First-principles data

Within r²SCAN, a neutral S self-interstitial (S_i) in NiSO4 [Cmcm] (supercell size: 48 atoms, reference: pure elements) (remark: not the ground state) is found to have a formation energy of 4.2 eV.

Within PET-OMAD-S (machine-learned potential), neutral Ir on the Zr site (Ir_Zr) in Zr3IrGa5 [P31m] (supercell size: 27 atoms, reference: pure elements) is found to have a formation energy of 2.3 eV.

A neutral Rh vacancy (next to 3 Cu, 6 Rh and 5 Ti) in Ti2Rh3Cu [P-3m1] (36-atom cell, from the pure elements) was studied in HSE (remark: doubtful: it includes the strain energy of another functional's geometry), where its formation energy equals 2.6 eV.

Within HSE, neutral Si on the Au site (Si_Au) (8-fold site) in BaAu3Si [C2/m] (supercell size: 30 atoms, reference: pure elements) (remark: doubtful: it includes the strain energy of another functional's geometry) is found to have a formation energy of 1.2 eV.

Within SG4, a neutral Ag vacancy (V_Ag) in Pd2AgSn [P4/mmm] (supercell size: 32 atoms, reference: pure elements) (remark: doubtful: it includes the strain energy of another functional's geometry) is found to have a formation energy of 0.8 eV.

A neutral B interstitial defect (B_i) in Sr3Zn8Ga3 [C2/m] (supercell size: 28 atoms, reference: pure elements) was studied in GGA-PBEsol, where its formation energy equals 0.6 eV.

Within mBEEF, a neutral S vacancy (V_S) (site 5 of 6) in Sn4S6SeTe [P3m1] (supercell size: 36 atoms, reference: pure elements) (remark: doubtful: it includes the strain energy of another functional's geometry) is found to have a formation energy of 1.4 eV.

A neutral As vacancy (V_As) in Al4PAsSb2 [I-4] (supercell size: 40 atoms, reference: pure elements) was studied in GGA-PBEsol, where its formation energy equals 3.5 eV.